Computed values

| formula | space group | case | theory | remark | result |
|---|---|---|---|---|---|
| ilmenite cadmium metastannate | R$\bar{3}$ | (10$\bar{1}$0) plane strained biaxially by +1.2% | PBEsol | without LO-TO splitting | maximum zone-center phonon frequency (no LO-TO splitting) 588 1/cm |
| tetragonal SrHgF$_{4}$ | P4/mmm | - | SevenNet-0 (machine-learned potential) | - | minimum optical phonon frequency ω$_{min}$ at the Γ point (imaginary modes negative) -65.16 1/cm |
| tetragonal ScLa$_{2}$ | I4/mmm | - | PET-OMat-S (machine-learned potential) | - | volume per atom 33.0 Å³ per atom |
| hexagonal WRuSi$_{2}$ | P$\bar{6}$m2 | - | PET-OMAD-S (machine-learned potential) | - | volume per atom 14.2 Å³ per atom |
| orthorhombic V$_{5}$Ge | Cmmm | - | r2SCAN | - | first-shell Ge bond distance (max.) 3.141 angstrom |
| tetragonal Mg$_{2}$RhAu$_{4}$ | I4/mmm | - | r2SCAN | - | a 5.540 angstrom; lattice constant c 8.217 angstrom; density 12.37 g/cc; average nearest-neighbor distance 2.770 angstrom |
| cubic Sc$_{3}$SiC | Pm$\bar{3}$m | - | PBEsol | - | a 4.381 angstrom; density 3.456 g/cc; average nearest-neighbor distance 2.372 angstrom |
| LaMo2Si2C | P4/mmm | +2.4% uniaxial strain along [110] | LDA | - | calculated E$_{gap}$ 0.00 eV |